DFT results

When the (010) surface of Zr2TiIr2In3 in Amm2 (6.4 Å film) is calculated with r2SCAN+SOC, the near-Fermi-level density of states (DOS, window half-width ≈ 0.2 eV) is 0.808 states/eV per atom.
We ran DFT-LDA on the (10-10) facet of Sr2CdO3 in No. 164 (film 15.4 angstroms in thickness) (remark: doubtful: the cells may differ in a second way, such as a distortion that only some of them made, so their differences needn't come from the stated change) and found that its valence band maximum below the vacuum level is 3.94 eV.
When a slab cut parallel to the (110) plane of TiNbO4 (~7 Å slab cut parallel to {100} of the tetragonal parent structure, with S occupying the outermost O sites) is calculated with DFT (PBEsol), the mean nearest-neighbour distance is 1.994 angstrom, the height difference Δz between the highest and lowest atoms is 8.013 angstrom and the distance from a substituent to the closest unsubstituted atom of the slab is 2.303 angstrom.
When Nb4W3C3N4 in No. 156 is calculated with HSE06 hybrid DFT, the E_form is -0.68 eV/atom.
When Nb3S4 in No. 176 is calculated with AM05, the near-Fermi-level density of states (DOS, window half-width ≈ 0.4 eV) is 0.449 states/eV per atom.
We ran DFT (PBEsol) on a neutral missing Sc atom (VSc) in Sc4CdZnO8 in No. 216 (28 atoms per supercell, pure elements as reference) and found that its defect formation energy is 13.26 eV.
We ran DSH on Cl substituting for Br in CsTlBr2 in R-3m (1 in 14) and found that its calculated maximum gap around the Fermi energy is 5.489 eV and its calculated ε(lowest unoccupied) − ε(highest occupied) is 5.489 eV.
When the (100) facet of CoPd3Ni4 in No. 139 (film 7.4 angstroms in thickness) is calculated with HSE06 hybrid DFT (remark: doubtful: the cells may be in different spin or electronic states, so their differences needn't come from the stated change), the electron work function is 4.46 eV.
When TaVCuPtPd12 in No. 71 is calculated with HSE06 hybrid DFT, the calculated band gap is 0.00 eV.
We ran vdW-DF2 on substitutional Al on the In site (AlIn) in YCo2In in No. 51 (1 of 8 replaced) (remark: doubtful: it includes the strain energy of another functional's geometry) and found that its substitutional energy is -0.46 eV.
We ran r2SCAN+SOC on substitutional Pb on the Mg site (PbMg) (14-fold site) in Mg3La4Ge in No. 123 (1 of 12 replaced) and found that its near-Fermi-level density of states (DOS, window half-width ≈ 0.4 eV) is 0.874 states/eV per atom.
When a neutral missing Ti atom (VTi) (6-fold site) in Ti10NiSnSb4 in No. 5 (32 atoms/cell) is calculated with r2SCAN meta-GGA, the near-Fermi-level density of states (DOS, window half-width ≈ 0.4 eV) is 1.031 states/eV per atom.
We ran BEEF-vdW on triclinic CuWO4 (remark: not the ground state) and found that its calculated maximum gap around the Fermi energy is 1.351 eV and its calculated ε(lowest unoccupied) − ε(highest occupied) is 0.142 eV. When it is measured, the band gap is 2.25 eV.
When Sc substituting for Ta in Ta2Nb2Mn in I4/mmm (1 in 10) is calculated with HSE06 hybrid DFT (remark: doubtful: it includes the strain energy of another functional's geometry), the substitutional energy is 1.02 eV.
We ran DFT (PBEsol) on TaRhCu2Ni2 in No. 44 and found that its atomic volume is 12.1 Å³/atom.
We ran WC on the (101) facet of VCu2 in No. 139 (film 9.8 angstroms in thickness) and found that its near-Fermi-level density of states (DOS, window half-width ≈ 0.2 eV) is 0.966 states/eV per atom.
When the (100) surface of FePtNi2 in I-4m2 (5.4 Å film) is calculated with r2SCAN meta-GGA, the mean nearest-neighbour distance is 2.538 angstrom, the film thickness t from the outermost nuclear positions is 3.626 angstrom and the shortest nearest-neighbor distance is 2.523 angstrom.
When the (11-20) surface of InAsF6 in R-3 (11.4 Å film) is calculated with r2SCAN meta-GGA, the γ_surf is 0.10 J/m².
When a 2D slab of SnSSe in No. 15 (3L) is calculated with HSE06+D3, the mean nearest-neighbour distance is 2.598 angstrom, the height difference Δz between the highest and lowest atoms is 15.72 angstrom and the average layer-to-layer distance is 6.272 angstrom.
We ran DFT (PBEsol) on Ag substituting for Cu in SrCu4As2 in P42/mnm (1 in 16) and found that its substitutional energy is 0.12 eV.
We ran TM on the (11-20) facet of Mg2Cd3STe4 in No. 160 (film 4.5 angstroms in thickness) (remark: doubtful: it includes the strain energy of another functional's geometry) and found that its γ_surf is 0.29 J/m².
When the (11-20) facet of PdAu3Sn6 in No. 156 (film 9.0 angstroms in thickness) is calculated with r2SCAN meta-GGA, the mean nearest-neighbour distance is 2.735 angstrom, the film thickness t from the outermost nuclear positions is 7.208 angstrom and the shortest nearest-neighbor distance is 2.606 angstrom.
When FrAsSe3 in No. 4 is calculated with PET-MAD-S 1.6 (machine-learned potential) (remark: without LO-TO splitting), the highest optical phonon frequency at Γ is 294 cm^-1.
When a neutral missing Co atom (VCo) (site 2 of 2) in NbW2MoCo8 in No. 115 (24 atoms per supercell, pure elements as reference) is calculated with DFT (PBEsol), the defect formation energy is 1.76 eV.